Calculated properties

Crystal  Symmetry  System  Functional  Remark  Result
wurtzite beryllium oxide  P6₃mc  Mg-for-Be substitution (MgBe), direction-averaged, defect charge -2, carrier-phonon scattering not included  HSE06 (partly with r2SCAN force constants) + T-matrix and Boltzmann transport  the same calculation in r2SCAN missed its lab check on dopants that give free carriers; the defect's scattering is probably a little low  defect concentration for a 10% reduction in lattice thermal conductivity at 300 K 2.5e+18 cm⁻³; defect concentration for a 50% reduction in lattice thermal conductivity at 300 K 2.7e+19 cm⁻³
exchange reaction ZrCl₄(g) + Zn(C₂H₅)₂(g) → Zr(C₂H₅)Cl₃(g) + Zn(C₂H₅)Cl(g)  -  -  ωB97X-D3(BJ)  -  entropy of reaction at 298 K and 1 bar 21.0 J/(mol K); vibrational zero-point term in ΔrH -1.9 kJ mol⁻¹
TiSi2  Fddd  Mg on Si's site, with a the shortest axis and c the longest  r²SCAN  -  point-defect relaxation volume from a 192-site supercell calculation 8.5 Å³; shortest defect–Si distance 2.61 angstrom; Bader charge of the Mg defect atom 1.54 e
bare Ge(100) slab with p(2×2) dimer buckling  -  N atom (in C2H6N; bonded to 2 C, and to Ge of the surface) of the adsorbed product of the step Hf(NMe2)4 → Hf(NMe2)3* + NMe2*, surface coverage 0.78 nm⁻²  HSE06 ΔSCF on r2SCAN+rVV10 geometries  not checked against measurements; the product may have lower forms  shift of the nitrogen 1s binding energy from that of nitrogen bonded to 2 C and one Hf in tetrakis(dimethylamino)hafnium vapour -0.47 eV